DFT results

Formula; Method; Shortest adsorbate-to-substrate C–Ru bond distance [Å]; Shortest adsorbate-to-substrate O–Ru bond distance [Å]; Length of the C–H bond in the adsorbed state [Å]; Longest intra-adsorbate C-C bond length [Å]; Length of the C–O bond in the adsorbed state [Å]; Length of the O–H bond in the adsorbed state [Å]
Ru(10-15) with adsorbed CH3C(CH)OH; rev-vdW-DF2; 2.02; 2.23; 1.10; 1.50; 1.45; 0.98